Crystal; Symmetry; System; Theory; Remark; Result
low-density a-InGaZnO4 (ρ = 5.53 g/cm³); -; O atom (bonded to 2 In and 1 Zn at 2.03 to 2.07 Å), no defects, quench #4; r2SCAN; "such values missed their lab check; a learned potential made the glass"; "¹⁷O C_Q 4.94 MHz; quadrupole asymmetry parameter η 0.30"
gas-phase reaction BiH2(NHtBu) → BiH + tBuNH2; -; -; ωB97M-V//PBE0-D3(BJ); "not checked against measurements; spin-orbit coupling is treated only roughly"; "enthalpy of reaction at 298 K -27.4 kJ/mol; ΔrG (298 K, 1 bar) -69 kJ/mol; ΔrG (500 K, 1 bar) -97 kJ/mol; ΔrG (700 K, 1 bar) -124 kJ/mol"
P at the Σ13 (431)[-111] symmetric tilt grain boundary in bcc Mo; -; lowest-energy interstitial site, one solute atom per 1.01 nm²; r2SCAN; this method missed its lab check; E_seg relative to a substitutional site in bulk Mo (negative if bound) -1.16 eV
a-SiO2 (4.1 OH/nm²); -; "N atom (in C4H12N2Sn; bonded to 2 C and Sn) of the adsorbed product of the step O-H* + O-Sn(NMe2)3* → (O)2Sn(NMe2)2* + HNMe2 (earlier: Sn(NMe2)4 binds at O-H and loses NMe2 as HNMe2), at a coverage of 0.69/nm²"; HSE06 ΔSCF on r²SCAN+rVV10 geometries; "its lab check passed, but had no case like this; one small patch, and a learned potential made the glass; the surface is metastable, as it has a lower form; the product may have lower forms"; N 1s core ionization energy (relative to the vacuum level of the surface with no adsorbate, calibrated using one experimental peak) 404.41 eV
Ni in place of one Ru atom in the top plane of the Ru(0001) surface; -; -; RPBE on rescaled rev-vdW-DF2 geometries; the same calculation in rev-vdW-DF2 missed its lab check on pure metals; "ΔE_subst with ferromagnetic Ni(s) as source and Ru(s) as sink -0.04 eV; E_segr from a like site at 4.2 Å depth to this site (negative if exothermic) -0.33 eV"
diamond (C); -; substitutional vanadium, most stable configuration of each charge state; HSE06; -; "formation enthalpy change ΔHf of the defect (q = +1, EF = E_VBM) at -1.5% hydrostatic volumetric strain 420 meV; formation enthalpy change ΔHf of the defect (q = +1, EF = E_VBM) at +1.5% hydrostatic volumetric strain -411 meV; ΔEf at -2% biaxial strain in the (001) plane, lowest-energy defect orientation, q = +1, EF = E_VBM 1116 meV; ΔEf at +2% biaxial strain in the (001) plane, lowest-energy defect orientation, q = +1, EF = E_VBM -725 meV; strain-induced shift in formation energy for the lowest-energy defect orientation, uniaxial stress along [110], -1% strain, q = +1, EF = E_VBM 192 meV; strain-induced shift in formation energy for the lowest-energy defect orientation, uniaxial stress along [110], +1% strain, q = +1, EF = E_VBM -274 meV"
a-HfO2 (6.7 OH/nm²); -; "reaction Ru(tmm)(CO)3 → Ru(tmm)(CO)2* + CO (Ru(tmm)(CO)3 = tricarbonyl(trimethylenemethane)ruthenium) at a full inhibitor layer of bis(dimethylamino)dimethylsilane (bound by SiMe2(NMe2)2 + H* → SiC4H12N* + C2H7N; 1.7 per nm²), cell footprint 1.19 nm², gas pressure set to 10 Pa"; transition-state theory on r²SCAN+rVV10; "not checked against measurements; one patch of a glass that a learned potential made; with estimated vibrations"; "log10 of the desorption rate constant of the gaseous product in s⁻¹ at 250 °C 12.6; log10 of the reaction probability at 250 °C -19.5"
wurtzite Al0.75Sc0.25N doped with Zn on 18.8% of cation sites and charge-compensated by vacancies on 6.25% of the N sites; -; zero stress, one Al27Sc12Zn9N45 SQS supercell, coherent switching path through the planar layered-hexagonal structure; HSE06 on r²SCAN+rVV10 geometries; not checked against measurements; polarization reversal barrier 67.9 meV per formula unit
the gas-phase silylation TiF4 + Si2Cl6 → Ti(SiCl3)F3 + SiCl3F; -; -; ωB97M-V//ωB97X-D3(BJ); not checked against measurements; "ΔH_rxn at 298 K 44.5 kJ/mol; Gibbs free energy change for the reaction at 100 °C and 1 bar 35.1 kJ/mol; Gibbs free energy change for the reaction at 200 °C and 1 bar 32.7 kJ/mol; Gibbs free energy change for the reaction at 300 °C and 1 bar 30.4 kJ/mol; Gibbs free energy change for the reaction at 400 °C and 1 bar 28.2 kJ/mol"
barium-doped HfO2 in the polar Pca2_1 phase, Ba on 3.12% of cation sites with compensating V_O on 1.56% of O sites; -; -3% biaxial strain relative to the polar phase's (111) plane, lowest-energy orientation for this phase, one Hf31BaO63 SQS cell; r2SCAN; not checked against measurements; "shortest edge length of the pseudo-cubic unit cell 4.980 Å; intermediate pseudocubic lattice parameter 5.034 Å; longest pseudocubic axis 5.199 Å"
clean Si(001) 2×1 surface, four-dimer cell; -; reaction BH3(g) → BH2* + H* (dissociative adsorption) at the two atoms of one dimer (bare Si and bare Si), 1.18 nm² supercell; HSE06-D3(BJ)//r²SCAN+rVV10; not checked against measurements; "adsorption energy prior to reaction, negative for binding -2.14 eV; energy of the product relative to the separated reactants -2.08 eV"
free-standing (111) slab of polar orthorhombic (Pca21) ZrO2 with 8 cation layers; -; polarization axis c, lattice free to relax in plane, areas based on the as-cleaved geometry, adsorbate-free; r²SCAN+rVV10; not checked against measurements; "mean bond length in cation plane 1 from the P+ surface 2.112 Å; mean bond length in cation plane 2 from the P+ surface 2.135 Å; mean bond length in cation plane 3 from the P+ surface 2.137 Å; mean bond length in cation plane 4 from the P+ surface 2.135 Å; mean bond length in cation plane 5 from the P+ surface 2.135 Å; mean bond length in cation plane 6 from the P+ surface 2.134 Å"
aqueous cleavage of the Si-O bond of Si(CH=CH2)(OH)2-OSiH3 (a cluster model of a low-k film or a silane's monolayer) by H3PO4; -; plus 3 explicit H2O, etchant conc. 1 M, proceeding associatively; ωB97M-V/C-PCM//B3LYP-D4; this method missed its lab check; "free energy of the pre-reaction complex with respect to the isolated reactants at 25 °C 14.9 kJ/mol; first transition-state free energy referenced to the reactants at infinite separation (silicon–oxygen bond formation, 25 °C) 50.0 kJ/mol; relative free energy ΔG of the adduct IM1 at 25 °C (separated reactants taken as zero) 46.9 kJ/mol; free energy of the hydrogen-transfer transition state TS2 with respect to the isolated reactants at 25 °C 83.1 kJ/mol; ΔG(IM2) relative to isolated reactants (adduct, T = 25 °C) 65.7 kJ/mol; Gibbs free energy of the product complex relative to the separated reactants at 25 °C 19.9 kJ/mol"
hexagonal Si3N4; P63/m, no. 176; isostructural with β-Si3N4, [10-11] tensile strain under uniaxial stress conditions; RPBE; not checked against measurements; critical engineering strain εc at peak tensile stress 22.5 %
gas-phase reaction SiMe3(NC4H8) + H2O → SiMe2(NC4H8)(OH) + CH4; -; NC4H8: pyrrolidino; PBE0-D3(BJ); "not checked against measurements; the barrier from the reactants' complex may be much higher"; "ΔH‡ (298 K), one step, relative to separated reactants 172.4 kJ/mol; ΔS‡ (298 K, 1 bar), one step, relative to separated reactants -171 J/(mol K)"
3C-SiC; F-43m; O on C's site next to a vacancy of Si, 3C polytype, charge 0, spin 1, about C3v symmetry; PBEsol on HSE06 geometries; "such values missed their lab check; not corrected for spin contamination"; "DSS 1796 MHz; unsigned ZFS E value (electron spin dipolar term only) 0.00 MHz"
elementary step CH2CH* → C2H2* + H* on the Si-terminated (210) surface of TiSi (cell with b < c < a); -; -; harmonic transition-state theory on RPBE//rev-vdW-DF2; -; "log10 k_fwd (s⁻¹) at 200 °C 4.4; log10 k_fwd (s⁻¹) at 300 °C 5.9; log10 k_fwd (s⁻¹) at 400 °C 6.9; base-10 logarithm of the per-site reverse rate constant in s⁻¹ at 300 °C and unit coverages 7.1"
gaseous Mo(PMe3)2; -; name: bis(trimethylphosphine)molybdenum; PBE0-D3(BJ)//ωB97X-D3(BJ); not checked against measurements; "vertical ionization energy 3.77 eV; AIE 3.70 eV"
two H at a single O vacancy site in amorphous In Ga oxide with In and Ga in the atomic ratio 1:1; -; site average; HSE06 (relaxed in HSE06); "a learned potential made the glass; not checked against measurements; the RPA puts such levels lower in energy"; "(0/2+) CTL below the CBM -0.42 eV; (+2/0) charge transition level below the conduction band minimum, after any downhill hop in each charge state -0.39 eV"
bare Cu(111); -; "reaction HfCp(NMe2)3 → C11H22HfN3* + H* (by C-H scission; HfCp(NMe2)3 = (cyclopentadienyl)tris(dimethylamido)hafnium) at a full inhibitor layer of butylphosphonic acid (bound by BuPO3H2 → PC4H10O3* + ½ H2; 5.4 per nm²), less one molecule per cell,, 1.48 nm² cell"; r²SCAN+rVV10; "not checked against measurements; a surface atom is drawn up, over an unknown barrier; from a constrained structure, not a true saddle; the inhibitors move aside, over an unknown barrier; the reference layer relaxed to a lower form"; "TS energy relative to separated reactants 2.52 eV; barrier height measured from the adsorbed state 3.11 eV; TS energy on the inhibited surface relative to that on the uninhibited surface, each at its best site 3.16 eV"
a-Al2O3 (7.2 OH/nm²); -; "reaction [C6H6N]* + W(CO)6 → [C6H6N]W(CO)5* + CO at a full inhibitor layer of aniline (bound by aniline + OH* → C6H6N* + H2O; 4.5 per nm²), less one molecule per cell,, surface cell area 1.11 nm²"; r²SCAN+rVV10; "one patch of a glass that a learned potential made; the slab has a lower form"; "transition-state Bader charge of the reacting N atom -1.48 e; transition-state Bader charge of the reacting W atom 1.65 e; transition-state Bader charge of the reacting C atom 1.08 e"